DFT results

DFT-r2SCAN gives MoDy2SiO8 (space group I-4m2) an average volume per atom of 13.2 A^3/atom.
DFT-r2SCAN predicts that cubic double perovskite WMgPb2O6 has an incompressibility of 147 GPa.